Compound & Symmetry & System & Functional & Remark & Result & measured \\
\hline
kyanite (Al$_{2}$SiO$_{5}$) & - & substitutional vanadium on the Si site (site 2 of 2), 1 in 4 & rSCAN & - & net spin magnetic moment per cell 1 Bohr magnetons; largest local spin magnetic moment μ$_{spin}$ 0.937 Bohr magnetons & - \\
orthorhombic MoTiP & Pmn2$_{1}$, No. 31 & substitutional W on the Mo site (WMo) (7-fold site), 12.5% W & AM05 & - & density of states N(E) averaged over approximately E$_{F}$ ± 0.4 eV 0.568 states/eV per atom & - \\
(0001) 4H-copper surface & - & 4.1 Å film & PW91 & - & work function 4.8 eV & Cu (Fm-3m): work function = 4.47 eV \\
AlB2-type MnB2 & P6/mmm & neutral B vacancy, 24-atom cell, B-rich & MACE-MPA-0 (machine-learned potential) & - & formation energy 0.1 eV & - \\
monoclinic SnTiS$_{4}$ & P2/m, No. 10 & - & DFT-LDA & - & volume per atom 20 Å³/atom & - \\
triclinic LaB$_{2}$O$_{4}$Br & P$\bar{1}$, No. 2 & - & DFT (PBEsol) & - & formation energy per atom -2.7 eV/atom & - \\
(0001) trigonal Bi$_{2}$Sn$_{3}$ surface & P$\bar{3}$m1, No. 164 & 21.0 Å film & DFT (PBE) & - & work function 4.0 eV & - \\
WMo3Se8 & P-6m2 & Ta substituting for Mo (site 2 of 2), 1 in 9 & DFT-LDA & doubtful: it includes the strain energy of another functional's geometry & ΔE$_{sub}$ -0.3 eV & - \\
cubic SnAgCu$_{2}$ & Fm$\bar{3}$m, No. 225 & - & WC & - & density of states N(E) averaged over approximately E$_{F}$ ± 0.4 eV 0.222 states/eV per atom & - \\
monoclinic Ge$_{5}$SiAsP$_{5}$ & Cm, No. 8 & - & r2SCAN+D3(BJ) & - & formation energy per atom 0.0 eV/atom & - \\
(11$\bar{2}$0) rhombohedral ordered Cd$_{0.5}$Zn$_{0.5}$Se surface & R3m, No. 160 & 6.3 Å film & rSCAN & - & E$_{vac}$ − E$_{CBM}$ 4.0 eV & - \\
tetragonal Zn$_{2}$InCd$_{3}$Pt$_{2}$ & I4mm, No. 107 & - & DFT (PBE) & - & density of states N(E) averaged over approximately E$_{F}$ ± 0.4 eV 0.297 states/eV per atom & - \\
orthorhombic TiHfN & Pmn2$_{1}$, No. 31 & - & DFT (PBEsol) & - & formation energy per atom -1.4 eV/atom & - \\
hexagonal lithium zinc antimonide & P6$_{3}$mc, No. 186 & - & HSE06@PBE & - & calculated VBM–CBM gap 0.9 eV & - \\
monoclinic Bi$_{3}$SbTe$_{6}$ & Cm, No. 8 & neutral Te self-interstitial (Te$_{\mathrm{i}}$), 30-atom cell, from the pure elements & r2SCAN+D3(BJ) & - & formation energy 1.7 eV & - \\
tetragonal BaTiO3 & P4mm & neutral O vacancy (next to 1 Ti), 30-atom cell & DFT (PBE) & doubtful: the moment doesn't fit the electron count, so bands are partly filled on this k-mesh & net spin magnetic moment per cell 1.55 Bohr magnetons; largest local spin magnetic moment μ$_{spin}$ 0.279 Bohr magnetons & - \\
Sr3As4 & Fdd2 & (010) surface, 4.4 Å film & HSE06@PBE & - & calculated VBM–CBM gap 1.7 eV & - \\
tetragonal AuAg$_{2}$Pt$_{3}$ & P4/mmm, No. 123 & - & DFT (PBEsol) & - & lattice constant a 2.783 Å; lattice parameter c 12.23 Å; ρ 17.49 g cm⁻³; average nearest-neighbor distance 2.772 Å; average bond length from Au to its 12 closest atoms 2.859 Å; average bond length from Ag to its 12 closest atoms 2.842 Å & - \\
InAlP2 & R3m & - & DFT (PBE) & - & lattice constant a 4.050 Å; lattice parameter c 79.57 Å & - \\
galena (lead(II) sulfide) & Fm$\bar{3}$m, No. 225 & (001) face, 9.0 Å film & HSEsol & - & calculated VBM–CBM gap 1.4 eV & bulk PbS (NaCl type, Fm-3m): band gap = 0.42 eV \\
MnP & Pnma & (100) surface, 7.7 Å film & DFT (PBEsol) & - & density of states N(E) averaged over approximately E$_{F}$ ± 0.2 eV 0.863 states/eV per atom; spin polarization around the Fermi energy -8.66 %; largest local spin magnetic moment μ$_{spin}$ 1.970 Bohr magnetons & - \\
monoclinic VTiSe$_{2}$Te$_{2}$ & Pm, No. 6 & 2D form, 1 layer & PBE+D3(BJ) & - & average nearest-neighbor distance 2.574 Å; z$_{max}$ − z$_{min}$ of the atomic positions 3.349 Å; lattice constant a 3.526 Å; length of lattice vector b 6.075 Å & - \\
orthorhombic ordered Sn$_{0.25}$Si$_{0.75}$ & Fmm2, No. 42 & - & PW91 & doubtful: so small a gap may close between the k-points & calculated VBM–CBM gap 0.1 eV & - \\
monoclinic Ti$_{3}$Te$_{4}$ & C2/m, No. 12 & - & DFT (PBE) & - & volume per atom 24 Å³/atom & - \\